[DFT-HSE06] Ga5B3P8 (R3m), on the lattice of Ga5B3As8: theoretical band gap = 1.42 eV
[DFT-HSE06] TiSe (P6_3/mmc), -1% uniaxial deformation along [0001]: density of states N(E) averaged over approximately E_F ± 0.2 eV = 0.377 states/eV per atom, mean Fermi velocity ⟨v_F⟩ = 2.901 10⁵ m/s, energy difference ΔE with respect to the unstrained lattice = 1.294 meV atom⁻¹, stress along the uniaxial loading direction (positive for tension) = -2.205 GPa
[PET-OMAD-S (machine-learned potential)] CrB-type VB, -2.4% uniaxial deformation along [010]: lowest Γ-point phonon frequency excluding acoustic modes (imaginary reported as negative) = 285.2 cm⁻¹
[DFT-HSE06] LiCsGeF6 (P312), +3% biaxial (0001) strain at constant perpendicular cell length: theoretical direct band gap = 8.416 eV, energy difference ΔE with respect to the unstrained lattice = 5.349 meV atom⁻¹, mean in-plane stress (negative in compression) = 1.548 GPa